Computed values

| Formula | Symmetry | Case | Theory | Remark | Defect formation energy [eV] |
|---|---|---|---|---|---|
| WPt14Pd | P4/mmm | neutral Pd-on-Pt antisite (site 3 of 5), 32-atom cell, from the pure elements | DFT-PBEsol | - | 0.0 |
| Ga9ZrSc2 | P4/mmm | neutral B interstitial defect, 48-atom cell, from the pure elements | r2SCAN+SOC | doubtful: it includes the strain energy of another functional's geometry | 2.0 |
| Ti3MnC2As2 | P3m1 | neutral Mn-on-As antisite defect (next to 6 Ti), 32-atom cell, from the pure elements | hybrid DFT (HSE06) | doubtful: it includes the strain energy of another functional's geometry | 2.9 |
| CuRh3 | C2/m | neutral vacant Cu site, 32-atom cell, Cu-rich | optPBE-vdW | doubtful: it includes the strain energy of another functional's geometry | 1.2 |
| CuZr4C2N | R-3m | neutral N-on-C antisite defect, 32-atom cell, from the pure elements | optPBE-vdW | doubtful: it includes the strain energy of another functional's geometry | -1.8 |
| Ni2CoTi2Si10 | R-3m | neutral vacant Si site (next to 3 Ni, 6 Si and 1 Ti), 45-atom cell, from the pure elements | hybrid DFT (HSE06) | doubtful: it includes the strain energy of another functional's geometry | 1.9 |
| MoW2NbS8 | Pmm2 | neutral Nb self-interstitial, 24-atom cell, from the pure elements | SevenNet-0 (machine-learned potential) | doubtful: it includes the strain energy of another functional's geometry | 0.1 |
| Zn4STe3 | R3m | neutral Zn-on-Te antisite (site 3 of 3), 32-atom cell, from the pure elements | DFT-PBEsol | - | 3.3 |
| Al3GaIn3P7 | Imm2 | neutral In-on-Al antisite defect (site 1 of 3), 28-atom cell, from the pure elements | DFT (r2SCAN) | - | 0.7 |
| ordered GaTe0.125Se0.625S0.25 | P3m1 | neutral S-on-Ga antisite defect (site 7 of 8), 48-atom cell, from the pure elements | rVV10 | - | 2.2 |
| SnSi3 | P-4m2 | neutral Si vacancy (site 1 of 5), 24-atom cell, Sn-rich | DFT (r2SCAN) | - | 2.5 |
| Al2Pt7Ca3 | C2/m | neutral vacant Ca site (20-fold site), 36-atom cell, from the pure elements | OFR2 | doubtful: it includes the strain energy of another functional's geometry | 2.5 |
| Ag2AuPt | Pmm2 | neutral vacant Ag site (next to 6 Ag, 2 Au and 4 Pt), 32-atom cell, from the pure elements | DFT-PBEsol | - | 1.3 |
| ordered Cd0.2Hg0.8S0.4Se0.6 | Imm2 | neutral Hg self-interstitial, 30-atom cell, from the pure elements | hybrid DFT (HSE06) | doubtful: it includes the strain energy of another functional's geometry | 2.1 |
| NaBH3 | P-1 | neutral B self-interstitial, 60-atom cell, from the pure elements | DFT (r2SCAN) | - | 3.0 |
| InNi6V | P4/mmm | neutral N interstitial defect, 32-atom cell, from the pure elements | r2SCAN+rVV10 | - | 0.3 |
| Ni2CoNaO6 | C2/m | neutral vacant O site (site 1 of 2), 30-atom cell, from the pure elements | hybrid DFT (HSE06) | - | 2.2 |
| In3CuAs2Se2 | P-4m2 | neutral vacant As site, 32-atom cell, from the pure elements | PET-OMat-S (machine-learned potential) | - | 2.1 |
| NiCoLa2N | P4/mmm | neutral H interstitial defect, 30-atom cell, from the pure elements | MACE-MPA-0 (machine-learned potential) | - | -0.7 |
| Zr3AgZn2 | P4/mmm | neutral Zr vacancy (8-fold site), 24-atom cell, from the pure elements | BEEF-vdW | doubtful: it includes the strain energy of another functional's geometry | 1.6 |
| Ga4NP2Sb | P3m1 | neutral Ga vacancy (next to 3 P), 32-atom cell, from the pure elements | DFT (LDA) | doubtful: it includes the strain energy of another functional's geometry | 1.1 |
| Sn2Y2La2O | I4/mmm | neutral vacant Sn site, 35-atom cell, from the pure elements | hybrid DFT (HSE06) | doubtful: it includes the strain energy of another functional's geometry | 3.7 |
| Rh3Al4 | R-3m | neutral Al vacancy (13-fold site), 28-atom cell, Rh-rich | DFT-PBEsol | - | 1.8 |
| VNbCSn | P-3m1 | neutral vacant C site (next to 6 Nb), 32-atom cell, from the pure elements | hybrid DFT (HSE06) | doubtful: it includes the strain energy of another functional's geometry | 2.2 |